Simulation summary

Formula; Theory; Mean Bader basin volume (Ga) [Å³]; Mean Bader basin volume (F) [Å³]
rhombohedral GaF3; DFT (r2SCAN); 6.4; 13.2